* Ba₃SeS₂ (space group Immm, no. 71): r2SCAN+rVV10 Ba 5p PDOS per atom integrated over occupied states 6.0, occupied Ba 5p band centre relative to the VBM -11.70 eV, Se 4p PDOS per atom integrated over occupied states 5.5, occupied Se 4p band centre relative to the VBM -0.72 eV, S 3p PDOS per atom integrated over occupied states 5.5, occupied S 3p band centre relative to the VBM -0.86 eV
* Ba₃Ag₄Ga₄ (space group Immm, no. 71): r²SCAN Ga 4p PDOS per atom integrated over occupied states 2.5, Ga 4p-band center vs. E_F (occupied states) -1.90 eV
* K₅Nb(CN)₈ (space group I4̄, no. 82): r²SCAN N 2p PDOS per atom integrated over occupied states 3.7, occupied N 2p band centre relative to the VBM -4.74 eV
* NaTlCaO₃ (space group P2₁/m, no. 11): r²SCAN Tl 6s PDOS per atom integrated over occupied states 0.9, occupied Tl 6s band centre relative to the VBM -5.08 eV, Tl 6p PDOS per atom integrated over occupied states 0.8, occupied Tl 6p band centre relative to the VBM -2.52 eV, O 2p PDOS per atom integrated over occupied states 5.1, occupied O 2p band centre relative to the VBM -1.41 eV
* C₂₆H₄₀P₂ (space group P1̄, no. 2): r2SCAN+rVV10 C 2p PDOS per atom integrated over occupied states 3.2, occupied C 2p band centre relative to the VBM -5.03 eV, H 1s PDOS per atom integrated over occupied states 0.7, occupied H 1s band centre relative to the VBM -5.11 eV, P 3p PDOS per atom integrated over occupied states 3.0, occupied P 3p band centre relative to the VBM -2.48 eV
* ZnPdF₄ (space group C2/c, no. 15): r²SCAN Zn 3d PDOS per atom integrated over occupied states 10, occupied Zn 3d band centre relative to the VBM -3.87 eV, Pd 4d PDOS per atom integrated over occupied states 8.3, occupied Pd 4d band centre relative to the VBM -1.40 eV, F 2p PDOS per atom integrated over occupied states 5.7, occupied F 2p band centre relative to the VBM -3.64 eV
* Rb₂LaPaS₄ (space group P2/m, no. 10): r2SCAN+rVV10 Pa 5f PDOS per atom integrated over occupied states 1.9, Pa 5f-band center vs. E_F (occupied states) -1.03 eV, S 3p PDOS per atom integrated over occupied states 4.7, S 3p-band center vs. E_F (occupied states) -4.03 eV
* Cs2KInBi2 (space group Ibam): r2SCAN+rVV10 Cs 5p PDOS per atom integrated over occupied states 6.0, occupied Cs 5p band centre relative to the VBM -9.65 eV, K 3p PDOS per atom integrated over occupied states 6.0, occupied K 3p band centre relative to the VBM -14.80 eV, In 5s PDOS per atom integrated over occupied states 1.2, occupied In 5s band centre relative to the VBM -4.86 eV
* Sc₂AsSe (space group R3̄m, no. 166): r²SCAN Sc 3d PDOS per atom integrated over occupied states 1.9, Sc 3d-band center vs. E_F (occupied states) -3.29 eV, As 4s PDOS per atom integrated over occupied states 1.6, As 4s-band center vs. E_F (occupied states) -11.69 eV, As 4p PDOS per atom integrated over occupied states 4.1, As 4p-band center vs. E_F (occupied states) -3.54 eV
* Ba3Mg4Ga4 (space group Immm): r²SCAN Ba 5p PDOS per atom integrated over occupied states 6.0, Ba 5p-band center vs. E_F (occupied states) -13.60 eV, Ga 4s PDOS per atom integrated over occupied states 1.6, Ga 4s-band center vs. E_F (occupied states) -5.73 eV, Ga 4p PDOS per atom integrated over occupied states 3.3, Ga 4p-band center vs. E_F (occupied states) -1.25 eV
* Au₄In₂Ga (space group Cmcm, no. 63): r²SCAN Ga 4s PDOS per atom integrated over occupied states 1.6, Ga 4s-band center vs. E_F (occupied states) -5.84 eV, Ga 4p PDOS per atom integrated over occupied states 2.0, Ga 4p-band center vs. E_F (occupied states) -3.41 eV
* C₇H₄N₂O₂Se (space group P2₁, no. 4): r2SCAN+rVV10 N 2p PDOS per atom integrated over occupied states 2.7, occupied N 2p band centre relative to the VBM -4.88 eV, Se 4p PDOS per atom integrated over occupied states 3.7, occupied Se 4p band centre relative to the VBM -3.17 eV
* manaksite (KNaMnSi₄O₁₀): r2SCAN+U O 2p PDOS per atom integrated over occupied states 5.2, occupied O 2p band centre relative to the VBM -4.50 eV
* In₂Sn₂Te₅ (space group C2/m, no. 12): r2SCAN+rVV10 Te 5s PDOS per atom integrated over occupied states 1.7, occupied Te 5s band centre relative to the VBM -11.45 eV, Te 5p PDOS per atom integrated over occupied states 4.3, occupied Te 5p band centre relative to the VBM -2.88 eV
* RbMnInI4 (space group P21/m): r2SCAN+U+rVV10 Rb 4p PDOS per atom integrated over occupied states 6.0, occupied Rb 4p band centre relative to the VBM -10.34 eV, Mn 3d PDOS per atom integrated over occupied states 5.3, occupied Mn 3d band centre relative to the VBM -3.76 eV, In 5s PDOS per atom integrated over occupied states 2.0, occupied In 5s band centre relative to the VBM -2.52 eV
* ErIrSi (space group Pnma, no. 62): r²SCAN Er 5d PDOS per atom integrated over occupied states 2.2, Er 5d-band center vs. E_F (occupied states) -2.99 eV, Ir 5d PDOS per atom integrated over occupied states 8.0, Ir 5d-band center vs. E_F (occupied states) -3.28 eV, Si 3p PDOS per atom integrated over occupied states 2.9, Si 3p-band center vs. E_F (occupied states) -3.80 eV